Calculated properties

Q: What does PBE give for Zr3C2N (P-31m)?
A: The computed band gap is 0.0 eV.

Q: What does r2SCAN+D3(BJ) give for a two-dimensional (2D) nanosheet of TiSn3S7Se (Cm) (1 layer)?
A: The energy of formation is -0.7 eV per atom.

Q: What does PBEsol give for the In2BrI (110) surface (Amm2) (9.8 Å film)?
A: The computed smallest direct gap is 1.397 eV.

Task: estimate the HSE06@PBE result for a two-dimensional (2D) nanosheet of InGaSSe (R3m) (3 layers).
Answer: ionization potential 6.0 eV

Task: estimate the PBE result for Ga5N2PSbAs (Cm).
Answer: energy of formation -0.1 eV per atom

Task: estimate the PBEsol result for a neutral vacant calcium site (Va_Ca) in LiCaN (Pnma) (24-atom cell, from the pure elements).
Answer: defect formation energy 4.4 eV

Task: estimate the rSCAN result for a sheet of PbI2 (Cmce) (4 layers).
Answer: mean electron mass 0.26 electron masses

Task: estimate the PBE result for the β-Si3N4 (0001) surface (P63/m) (7.3 Å film).
Answer: ionization potential 5.8 eV

Task: estimate the r²SCAN result for a two-dimensional (2D) nanosheet of BiSbS3 (Cm) (2 layers).
Answer: hole mass (harmonic mean over directions) 2.245 m_e

Task: estimate the MEAM (force field) result for the (10-10) surface of hcp Y (P63/mmc) (15.6 Å film).
Answer: surface energy 1.6 J/m²

Q: What does PBEsol give for a neutral vacant germanium site (Va_Ge) (site 2 of 9) in SnGe3 (P3m1) (36-atom cell)?
A: The density of states within about 0.4 eV of the Fermi level is 0.237 states/eV per atom.

Task: estimate the PBE+D3(BJ) result for the (10-10) surface of wurtzite AlN (P63mc) (21.4 Å film) (remark: doubtful: it includes the strain energy of another functional's geometry).
Answer: surface energy 2.7 J/m²

Q: What does PET-OMat-S (machine-learned potential) give for PtNi2CuAl6 (P3m1) (remark: without LO-TO splitting)?
A: The top optical phonon is 370 cm⁻¹.

Task: estimate the PBEsol result for the ScAlN2 (110) surface (P4/mmm) (4.3 Å film).
Answer: electron affinity 2.5 eV

Q: What does LDA give for the (110) surface of Ti2CN (P4/mmm) (8.5 Å film) (remark: doubtful: it includes the strain energy of another functional's geometry)?
A: The surface energy is 1.8 J/m².

Q: What does PBE give for the neutral silicon self-interstitial (Si_i) in PtPdSi (F-43m) (24-atom cell, from the pure elements)?
A: The defect formation energy is 1.8 eV.

Q: What does r²SCAN give for the neutral cobalt self-interstitial (Co_i) in fluorite-type CoSi2 (Fm-3m) (24-atom cell, Co-rich)?
A: The defect formation energy is -0.1 eV.

Task: estimate the r²SCAN result for the CoPtSi2 (100) surface (Pmn21) (5.1 Å film) (remark: doubtful: it includes the strain energy of another functional's geometry).
Answer: surface energy 2.0 J/m²

Task: estimate the PET-OMat-S (machine-learned potential) result for Nb4W8TaMo (Amm2).
Answer: bulk modulus 246 GPa

Task: estimate the PBE result for neutral lithium at an interstitial site (Li_i) in cubic BAs (F-43m) (54-atom cell, B-rich) (remark: doubtful).
Answer: defect formation energy 1.5 eV

Task: estimate the PET-OMAD-S (machine-learned potential) result for NbSSe (R3m) (remark: doubtful: it includes the strain energy of another functional's geometry).
Answer: energy of formation -1.0 eV per atom

Task: estimate the PET-MAD-S 1.6+D3(BJ) (machine-learned potential) result for In5GaN6 (P31m).
Answer: volume 15 Å³ per atom

Q: What does LDA give for the Ti9Se2 (010) surface (Pbam) (7.7 Å film)?
A: The density of states within about 0.2 eV of the Fermi level is 1.508 states/eV per atom.

Q: What does PBEsol give for the CuZn (10-10) surface (R-3m) (3.8 Å film)?
A: The mean distance to the nearest neighbour is 2.483 Å, the distance between the film's outermost nuclei is 2.391 Å and the shortest distance between two atoms is 2.460 Å.